Calculations on the 119Sn Mössbauer spectrum of Mg15In4Sn (space group P4/mmm) with r²SCAN yield an isomer shift against CaSnO3 or SnO2 (Sn) of 2.05 mm/s, a quadrupole splitting (Sn) of -0.20 mm/s, a field gradient Vzz (Sn) of 2.37 ×10²¹ V/m² and a field gradient's asymmetry (Sn) of 0.00. Calculations on the 119Sn Mössbauer spectrum of CsSn$_{2}$(AsO$_{4}$)$_{3}$ (space group R$\bar{3}$c) with r²SCAN yield an isomer shift against CaSnO3 or SnO2 (Sn) of -0.22 mm/s, a quadrupole splitting (Sn) of 0.17 mm/s, a field gradient Vzz (Sn) of -2.02 ×10²¹ V/m² and a field gradient's asymmetry (Sn) of 0.00. Calculations on the 119Sn Mössbauer spectrum of Sc3Sn (space group P63/mmc) with r²SCAN yield an isomer shift against CaSnO3 or SnO2 (Sn) of 1.56 mm/s, a quadrupole splitting (Sn) of 0.01 mm/s, a field gradient Vzz (Sn) of -0.151 ×10²¹ V/m² and a field gradient's asymmetry (Sn) of 0.00. Calculations on the 119Sn Mössbauer spectrum of Ni4Zn3Sn (space group I4/mmm) with r²SCAN yield an isomer shift against CaSnO3 or SnO2 (Sn) of 1.31 mm/s, a quadrupole splitting (Sn) of 0.34 mm/s, a field gradient Vzz (Sn) of -4.05 ×10²¹ V/m² and a field gradient's asymmetry (Sn) of 0.00. Calculations on the 119Sn Mössbauer spectrum of PbSn$_{2}$GeBr$_{8}$ (space group P2/m) with r2SCAN+rVV10 yield an isomer shift against CaSnO3 or SnO2 (Sn) of 4.20 mm/s, a quadrupole splitting (Sn) of 0.12 mm/s, a field gradient Vzz (Sn) of -1.45 ×10²¹ V/m² and a field gradient's asymmetry (Sn) of 0.34. Calculations on the 119Sn Mössbauer spectrum of Ru2NbSn (space group I4/mmm) with r²SCAN yield an isomer shift against CaSnO3 or SnO2 (Sn) of 1.21 mm/s, a quadrupole splitting (Sn) of 0.08 mm/s, a field gradient Vzz (Sn) of -0.91 ×10²¹ V/m² and a field gradient's asymmetry (Sn) of 0.00. With r2SCAN+rVV10, we obtain for the 119Sn Mössbauer spectrum of chalcopyrite MgSnSb$_{2}$ an isomer shift against CaSnO3 or SnO2 (Sn) of 1.92 mm/s, a quadrupole splitting (Sn) of -0.05 mm/s, a field gradient Vzz (Sn) of 0.56 ×10²¹ V/m² and a field gradient's asymmetry (Sn) of 0.00. With r²SCAN, we obtain for the 119Sn Mössbauer spectrum of YPd2Sn2 (space group I4/mmm) an isomer shift against CaSnO3 or SnO2 (Sn) of 1.66 mm/s, a quadrupole splitting (Sn) of -0.71 mm/s, a field gradient Vzz (Sn) of 8.56 ×10²¹ V/m² and a field gradient's asymmetry (Sn) of 0.00. Calculations on the 119Sn Mössbauer spectrum of CuSnAs$_{2}$ (space group I$\bar{4}$2d) with r²SCAN yield an isomer shift against CaSnO3 or SnO2 (Sn) of 2.00 mm/s, a quadrupole splitting (Sn) of -0.04 mm/s, a field gradient Vzz (Sn) of 0.53 ×10²¹ V/m² and a field gradient's asymmetry (Sn) of 0.00. Calculations on the 119Sn Mössbauer spectrum of Na$_{2}$Hf$_{2}$SnSe$_{6}$ (space group C2/m) with r2SCAN+rVV10 yield an isomer shift against CaSnO3 or SnO2 (Sn) of 3.82 mm/s, a quadrupole splitting (Sn) of 0.24 mm/s, a field gradient Vzz (Sn) of -2.91 ×10²¹ V/m² and a field gradient's asymmetry (Sn) of 0.23. With r²SCAN, we obtain for the 119Sn Mössbauer spectrum of Ca$_{2}$ZnSnO$_{5}$ (space group Cmc2$_{1}$) an isomer shift against CaSnO3 or SnO2 (Sn) of 0.28 mm/s, a quadrupole splitting (Sn) of 0.84 mm/s, a field gradient Vzz (Sn) of -8.97 ×10²¹ V/m² and a field gradient's asymmetry (Sn) of 0.90. Calculations on the 119Sn Mössbauer spectrum of Sc$_{8}$Al$_{2}$Sn (space group C2/m) with r²SCAN yield an isomer shift against CaSnO3 or SnO2 (Sn) of 1.71 mm/s, a quadrupole splitting (Sn) of 0.34 mm/s, a field gradient Vzz (Sn) of -4.05 ×10²¹ V/m² and a field gradient's asymmetry (Sn) of 0.12.